DFT results

According to vdW-DF-cx, CrMo2Os6Si3 (chromium molybdenum osmium silicide) (Immm) (remark: doubtful: it includes the strain energy of another functional's geometry) has a heat of formation of -0.01 eV atom⁻¹.